Simulation summary

Within AM05, cubic BaNbO$_3$ is found to have a Poisson's ratio (Hill) of 0.264, a longitudinal acoustic velocity (polycrystalline average) of 6.851 km s⁻¹, a speed of sound (shear waves, polycrystal) of 3.879 km s⁻¹ and a Debye characteristic temperature from elastic data of 537.4 K. MoIrSi (F-43m) was studied in GGA-PBE, where its Poisson's ratio (Hill) equals 0.363, its longitudinal acoustic velocity (polycrystalline average) equals 5.420 km s⁻¹, its speed of sound (shear waves, polycrystal) equals 2.514 km s⁻¹ and its Debye characteristic temperature from elastic data equals 329.6 K. TiSiO$_4$ (titanium orthosilicate) (F-43m) was studied in GGA-PBE, where its Poisson's ratio (Hill) equals 0.393, its longitudinal acoustic velocity (polycrystalline average) equals 8.867 km s⁻¹, its speed of sound (shear waves, polycrystal) equals 3.728 km s⁻¹ and its Debye characteristic temperature from elastic data equals 455.4 K. LiGa$_3$ (Pm-3m) (keeping the LuGa$_3$ lattice) was studied in r²SCAN, where its Poisson's ratio (Hill) equals 0.308, its longitudinal acoustic velocity (polycrystalline average) equals 3.200 km s⁻¹, its speed of sound (shear waves, polycrystal) equals 1.686 km s⁻¹ and its Debye characteristic temperature from elastic data equals 214.1 K. zincblende tin carbide was studied in optB88-vdW, where its Poisson's ratio (Hill) equals 0.189, its estimated Vickers hardness (empirical correlation) equals 13.33 GPa, its longitudinal acoustic velocity (polycrystalline average) equals 5.971 km s⁻¹, its speed of sound (shear waves, polycrystal) equals 3.698 km s⁻¹ and its Debye characteristic temperature from elastic data equals 473.9 K. Within GGA-PBEsol, In$_3$Te$_4$ (Fd-3m) is found to have a Poisson's ratio (Hill) of 0.429. Within revPBE, rocksalt sodium chloride (Fm-3m) is found to have a Poisson's ratio (Hill) of 0.239, a longitudinal acoustic velocity (polycrystalline average) of 4.316 km s⁻¹, a speed of sound (shear waves, polycrystal) of 2.527 km s⁻¹ and a Debye characteristic temperature from elastic data of 286.5 K. Measurements on NaCl (Fm-3m) find a Poisson's ratio of 0.248 (isotropic-solid value), a longitudinal speed of sound of 4.6 km/s (halite), a transverse speed of sound of 2.65 km/s (halite) and a Debye temperature of 297 K. Within PBE+D3(BJ), CsPbI$_3$ (cesium lead iodide) (Pm-3m) (keeping the CsPbBr$_3$ lattice) is found to have a Poisson's ratio (Hill) of 0.349.